crystal & symmetry & method & theoretical smallest direct gap [eV] \\
\hline
MgBiS$_{2}$Br & #12 & DFT (r2SCAN) & 2.728 \\